{"formula": "amorphous form of InGaZnO4", "case": "O atom (neighbours Ga at 1.89 Å (which has 4 O), In at 2.12 Å (6 O), Zn at 2.17 Å (4 O), In at 2.19 Å (5 O); 2.78 Å from the defect) at an O vacancy (charge 0; the missing O was bonded to 1 In, 1 Ga and 2 Zn; nearest metals In at 1.7 Å, Zn at 1.9 Å, Zn at 2.1 Å, Ga at 2.6 Å and In at 3.3 Å)", "xc": "LAK on r2SCAN geometries", "remark": "such values missed their lab check; a learned potential made the glass", "C_Q(¹⁷O) [MHz]": -2.76, "quadrupolar asymmetry parameter ηQ": 0.26}